Calculated properties

r2SCAN+rVV10 predicts that WC-type ZrS has a mass density of 5.76 g/cc, an atomisation energy per atom of 6.43 eV atom⁻¹ and a Fermi-level density of states of 0.07 per eV per atom.

r2SCAN meta-GGA gives ordered Cd0.5Zn0.5S2C2N2 [C2] a high-frequency dielectric constant ε∞ (r2SCAN) of 2.30.